Within MACE-MPA-0 (machine-learned potential), monoclinic Ni2Pd2Au3In2 [Cm] is found to have a formation energy of -0.18 eV/atom.

orthorhombic Sr2IrPtSn4 [Amm2] was studied in DFT-PBEsol, where its formation energy equals -0.68 eV/atom.

Within DFT (r2SCAN), triclinic Ni2Cu13 [P-1] is found to have a formation energy of 0.01 eV/atom.

tetragonal FeRh5Ga4 [P4/mmm] was studied in r2SCAN+rVV10 (remark: doubtful: it includes the strain energy of another functional's geometry), where its formation energy equals -0.65 eV/atom.

Within PET-MAD-S 1.6 (machine-learned potential), rhombohedral SrCaSn6 [R-3m] is found to have a formation energy of -0.37 eV/atom.

Within r2SCAN+rVV10, monoclinic GeSi2 [P21/m] is found to have a formation energy of 0.01 eV/atom.

Within DFT (r2SCAN), monoclinic LiSbS [P21/m] is found to have a formation energy of -0.85 eV/atom.

Zn3S2Se [Cmc21] was studied in PBEsol+D3(BJ) (remark: doubtful: it includes the strain energy of another functional's geometry), where its formation energy equals -0.76 eV/atom.

trigonal YbAl2Si2 [P-3m1] was studied in PET-OMat-S (machine-learned potential) (remark: doubtful: it relaxed to a cell whose proportions differ from the given one's by over 8%), where its formation energy equals -0.34 eV/atom.

monoclinic CoCuAl [P21/m] was studied in DFT-PBEsol, where its formation energy equals -0.14 eV/atom.

Within DFT (r2SCAN), SnHg3S4 [I-42m] is found to have a formation energy of -0.16 eV/atom.

tetragonal V4Pt5Pd [P4/mmm] was studied in SCAN (remark: doubtful: it includes the strain energy of another functional's geometry), where its formation energy equals -0.71 eV/atom.

Within hybrid DFT (HSE06), tetragonal CuGaAl [P4/nmm] (remark: doubtful: it includes the strain energy of another functional's geometry) is found to have a formation energy of -0.13 eV/atom.

Within DFT (r2SCAN), tetragonal LaPd5Ag2 [I4/mmm] is found to have a formation energy of -0.45 eV/atom.

Within DFT (r2SCAN), tetragonal InCu5Ga2 [I4/mmm] is found to have a formation energy of 0.03 eV/atom.

Within DFT (r2SCAN), monoclinic In2Al6As6BiSb [Cm] is found to have a formation energy of -0.39 eV/atom.

cubic Fe4Ir4Mn4Al3Ga [P-43m] was studied in DFT (r2SCAN), where its formation energy equals -0.42 eV/atom.

Cs2RbFeF6 [Fm-3m] was studied in DFT (r2SCAN), where its formation energy equals -2.94 eV/atom.

Within DFT (LDA), Ti2NAs [R3m] (remark: doubtful: it includes the strain energy of another functional's geometry) is found to have a formation energy of -1.58 eV/atom.

orthorhombic CoGe [Pnma] was studied in PET-OMat-S (machine-learned potential), where its formation energy equals -0.21 eV/atom.

Within DFT (LDA), monoclinic Zr2CoGe2 [C2/m] (remark: doubtful: it includes the strain energy of another functional's geometry) is found to have a formation energy of -0.84 eV/atom.

tetragonal MgPtGa3 [I4mm] was studied in vdW-DF-cx (remark: doubtful: it includes the strain energy of another functional's geometry), where its formation energy equals -0.41 eV/atom.

Within hybrid DFT (HSE06), hexagonal ScCuGe [P-62m] (remark: doubtful: it includes the strain energy of another functional's geometry) is found to have a formation energy of -0.74 eV/atom.

orthorhombic Ti3Fe5RuGe3 [Imm2] was studied in DFT (LDA) (remark: doubtful: it includes the strain energy of another functional's geometry), where its formation energy equals -0.64 eV/atom.